Task: estimate the DD-r2SCANH result for a neutral Si monovacancy (V(Si)) (site 2 of 5) in GeSi5 in No. 9 (supercell of 72 atoms) (remark: doubtful).
Answer: net magnetic moment of the simulation cell (spin only) 2 μ_B

Q: What does PBEsol give for Te incorporated on the Cu sublattice (Te(Cu)) in T′-La2CuO4 (sublattice concentration 1/5)?
A: The substitutional energy is -0.03 eV.

Task: estimate the evGW0@PBEsol result for Cu incorporated on the Ag sublattice (Cu(Ag)) in chalcopyrite AgGaSe2 (sublattice concentration 1/10).
Answer: calculated largest spacing between adjacent energy levels near the Fermi level 0.942 eV and calculated energy gap between occupied and unoccupied states 0.942 eV
When undoped AgGaSe2 (chalcopyrite, I-42d) is measured, the band gap is 1.8 eV (298 K, direct).

Task: estimate the PBEsol result for a neutral interstitial H atom (H(i)) in Nb14RuPt in No. 65 (supercell of 32 atoms).
Answer: average DOS within approximately ±0.4 eV of the Fermi level 0.870 states/eV per atom

Task: estimate the PBEsol+D3(BJ) result for a two-dimensional structure of PH4Br in No. 129 (1-layer-thick film).
Answer: E_vac − E_VBM 5.92 eV

Task: estimate the r²SCAN result for BaIrRhGa5 in No. 12.
Answer: density 8.033 g/cc, average nearest-neighbor distance 2.566 angstrom, lattice constant a 11.53 angstrom, unit-cell parameter b 7.128 angstrom, c-axis lattice parameter 8.449 angstrom and lattice angle β of the conventional cell 111.5 deg

Q: What does PBEsol give for Hf3TaSiGe in No. 39?
A: The calculated E_gap is 0.00 eV.

Task: estimate the HSE06 result for a Zr3C2(11-20) slab in No. 166 (9.9 Å thick).
Answer: calculated E_gap 0.00 eV

Q: What does HSE06 give for Ag3ZnAl6 in P-3m1?
A: The calculated E_gap is 0.00 eV.

Q: What does r²SCAN give for an ordered GaP0.6As0.4(010) slab in No. 44 (9.8 Å thick)?
A: The CBM depth below vacuum is 4.17 eV.

Q: What does r²SCAN give for a K2PbSnAs2(11-20) slab in No. 156 (6.3 Å thick)?
A: The CBM depth below vacuum is 2.78 eV.

Q: What does optB86b-vdW give for a Mg6SSe5(010) slab in No. 12 (17.2 Å thick)?
A: The CBM depth below vacuum is 3.92 eV.